First-principles data

Calculations on Mn2V3O8 (C2/m) with r2SCAN+U yield a per-axis rms displacement of Mn atoms from equilibrium at 298 K of 0.083 Å, a per-axis rms displacement of V atoms from equilibrium at 298 K of 0.073 Å and a per-axis rms displacement of O atoms from equilibrium at 298 K of 0.082 Å.
Calculations on holes in orthorhombic cesium lead bromide with HSE06 with spin–orbit coupling yield a thermopower at 600 K for a doping level of 1e+18 cm⁻³ of 732 μV K⁻¹, a thermopower at 600 K for a doping level of 1e+19 cm⁻³ of 534 μV K⁻¹, a thermopower at 600 K for a doping level of 1e+20 cm⁻³ of 337 μV K⁻¹ and a thermopower at 600 K for a doping level of 1e+21 cm⁻³ of 149 μV K⁻¹.
With r2SCAN+rVV10 and r2SCAN, we obtain for ammonia (P2_13) a peak electromechanical coupling k² of the shear thickness mode of 10.5 %, a maximum effective transverse piezoelectric coefficient e31,f of 0.18 C/m2 and a maximum energy harvesting figure of merit of 1.1 GPa.
Calculations on Cd2P3Cl (C2/c) with r2SCAN with spin–orbit coupling yield an undoped Seebeck coefficient at 900 K in the density-of-states scattering model of -595 μV K⁻¹.
With r2SCAN+U, we obtain for NaFe(SO4)F·2H2O (P2_1/m) a net magnetic moment μ of 0.00 Bohr magnetons per atom.
Calculations on ordered Mg0.5Cd0.5Se (P3m1) with r2SCAN+rVV10 yield a constant-volume specific heat capacity at 298 K of 0.319 J/g·K.
Calculations on alpha-P3N5 (C2/c) (at 300 K) with r²SCAN yield a κ_lat (a axis) of 12 W/m-K, a κL along b of 7.1 W/m-K and a lattice thermal conductivity along the c axis of 11 W/m-K.
Calculations on Cu3O2F2 (P2_1/c) with r²SCAN yield a per-axis rms displacement of Cu atoms from equilibrium at 0 K of 0.043 Å, a per-axis rms displacement of O atoms from equilibrium at 0 K of 0.053 Å and a per-axis rms displacement of F atoms from equilibrium at 0 K of 0.066 Å.
Calculations on PdAuF6 (P-1) with r2SCAN+rVV10 yield a ΔE_hull of 49 meV per atom, a crystal binding energy relative to isolated atoms of 2.98 eV per atom, a crystallographic density Dx of 6.59 g/cm³ and a formation energy E_f calculated with spin–orbit coupling (SOC) of -1.285 eV per atom.
Calculations on HfP2Se6 (R3) (at 300 K) with r2SCAN+rVV10 yield a cubic anharmonic force as a percentage of the harmonic force at classical thermal displacements of 17, a percentage of the inverse lifetime of heat-carrying phonons due to four-phonon collisions of 8 and a percentage contribution of tunneling to thermal conductivity of 2.
Calculations on Y4TiSi2O9F6 (Cmcm) (at 600 K) with r²SCAN yield a cutoff frequency for 50% of the phonon heat transport of 70 cm-1 and a cutoff frequency for 90% of the phonon heat transport of 260 cm-1.
With r2SCAN+rVV10, we obtain for Ba2MgS3 (Pnma) a root-mean-square displacement of sulfur atoms along a at 298 K of 0.101 Å, a b-axis RMS displacement of S at 298 K of 0.098 Å and a u_rms,∥c(S, 298 K) of 0.101 Å.
With r2SCAN with spin–orbit coupling, we obtain for electrons in rock-salt BaO (Fm-3m) a thermopower at 300 K for a doping level of 1e+18 cm⁻³ of -515 μV K⁻¹, a thermopower at 300 K for a doping level of 1e+19 cm⁻³ of -319 μV K⁻¹, a thermopower at 300 K for a doping level of 1e+20 cm⁻³ of -140 μV K⁻¹ and a thermopower at 300 K for a doping level of 1e+21 cm⁻³ of -36 μV K⁻¹.
Calculations on In2TeSe2 (I4_1md) with r2SCAN+rVV10 yield a per-axis rms displacement of In atoms from equilibrium at 0 K of 0.046 Å, a per-axis rms displacement of Te atoms from equilibrium at 0 K of 0.053 Å and a per-axis rms displacement of Se atoms from equilibrium at 0 K of 0.048 Å.
Calculations on BiRuTe (P21/c) (at 300 K) with r²SCAN yield a median mean free path of heat-carrying phonons of 120 nm, a median speed of heat-carrying phonons of 2.3 km s⁻¹ and a median τ of heat-carrying phonons of 45 ps.
Calculations on yttrium scandate (R-3) (at 300 K) with r²SCAN yield a κ_lat (a axis) of 9.8 W/m-K, a κL along b of 9.8 W/m-K and a lattice thermal conductivity along the c axis of 9.5 W/m-K. In experiments on YScO3 (cubic sesquioxide, Ia-3), the thermal conductivity is 4.1 W/(m K) (single crystal, undoped).
Calculations on holes in BaYCuTeSe2 (Cmcm) with r2SCAN with spin–orbit coupling (remark: The undoped crystal's own electrons and holes change the coefficient by 10 μV/K or more up to 10¹⁸ per cm³ at 900 K, and the second set's often at heavier doping and lower temperature too. Those values hang on the gap, and on giving electrons and holes the same relaxation time. r2SCAN usually makes a gap too narrow. HSE06 gives these bands a gap of 1.32 eV) yield a thermopower at 300 K for a doping level of 1e+18 cm⁻³ of 439 μV K⁻¹, a thermopower at 300 K for a doping level of 1e+19 cm⁻³ of 248 μV K⁻¹, a thermopower at 300 K for a doping level of 1e+20 cm⁻³ of 100 μV K⁻¹ and a thermopower at 300 K for a doping level of 1e+21 cm⁻³ of 31 μV K⁻¹.
With r²SCAN, we obtain for Nb4Co5As5 (I-4) an atomic volume of 15.8 Å^3/atom.
With r2SCAN+U, we obtain for BaCo3(P2O7)2 (P2_1/c) (at 300 K) a median mean free path of heat-carrying phonons of 34 nm, a median speed of heat-carrying phonons of 2.9 km s⁻¹ and a median τ of heat-carrying phonons of 10 ps.
With r2SCAN with spin–orbit coupling, we obtain for holes in SnH5C2PO3 (Cc) a thermopower at 300 K for a doping level of 1e+18 cm⁻³ of 750 μV K⁻¹, a thermopower at 300 K for a doping level of 1e+19 cm⁻³ of 552 μV K⁻¹, a thermopower at 300 K for a doping level of 1e+20 cm⁻³ of 354 μV K⁻¹ and a thermopower at 300 K for a doping level of 1e+21 cm⁻³ of 159 μV K⁻¹.
With r²SCAN, we obtain for AgHfSi2O7 (C2) an average on-site IFC (Ag) of 130 N/m, an average on-site IFC (Hf) of 375 N/m, an average on-site IFC (Si) of 699 N/m and an average on-site IFC (O) of 308 N/m.
Calculations on BaCu3O4 (Cmmm) with r²SCAN yield a net magnetic moment μ of 0.00 Bohr magnetons per atom.
With r2SCAN+rVV10, we obtain for K2LiInAs2 (Cmce) (at 300 K) a κL along a in a single 100 nm grain of 1.8 W/m-K, a lattice thermal conductivity κL of an individual 100 nm crystallite along the b axis of 0.78 W/m-K and a grain-interior phonon thermal conductivity parallel to c at 100 nm grain size of 1.7 W/m-K.
With r²SCAN, we obtain for AgIn(SeO4)2 (C2/m) (at 300 K) a phonon frequency below which 50% of the heat is carried for a grain size of 100 nm of 57 cm-1 and a phonon frequency below which 90% of the heat is carried for a grain size of 100 nm of 214 cm-1.